Calculations on TlFeMo2O8 [No. 62] with r2SCAN+U+rVV10 yield a calculated bandgap energy of 2.7 eV.

Calculations on La7Ir5 [No. 12] with r2SCAN+rVV10 yield a ΔE_f of -0.7 eV/atom.

Calculations on Zn3O(SO4)2(0 0 1) surface [No. 15] with r2SCAN+rVV10 yield a surface energy of 0.7 J/m².

Calculations on CeAgZnAs2 [No. 156] with r2SCAN+rVV10 yield a shear modulus G of 17 GPa and an E of 47 GPa.

With DFT-r2SCAN, we obtain for V8N(1 1 1) surface [No. 12] a surface energy of 2.8 J/m².

Calculations on InO [No. 139] with DFT-r2SCAN yield a ΔE_f of -1.6 eV/atom.

With DFT-r2SCAN, we obtain for the (10-11) surface of Hf2Ni3Si [P63/mmc] (no spin) an electron work function of 3.7 eV.

Calculations on Ba2Bi2O2Te3 [No. 12] with HSE06+D3 yield a ΔE_f of -1.5 eV/atom.

Calculations on ZrV2Se4 [C2/m] with DFT-r2SCAN yield a B_0 of 68 GPa.

Calculations on a neutral oxygen monovacancy in Ba2LaTaO6 [No. 12] (μ_O at the O-rich limit) with DFT-r2SCAN yield an E_f of 6.8 eV.

Calculations on MnBe2Si [I-4m2] with DFT-r2SCAN yield a ΔE_f of -0.2 eV/atom.

With r2SCAN+rVV10, we obtain for Zr2CuSb3 [P21/m] a density ρ of 7.59 g/cm³, a decomposition energy (negative if stable) of 76 meV atom⁻¹, an E_coh per atom of 4.62 eV/atom and a DOS at the Fermi level of 0.36 per eV per atom.